First-principles data

1. Hf2SSe3, 2D form: PBEsol IP 5.55 eV
2. trigonal TiSiC2 (P3m1, #156), +2% biaxial strain in the (0001) plane: PBEsol strain energy per atom 10.51 meV/atom, avg. in-plane stress (+ = tension) 7.101 GPa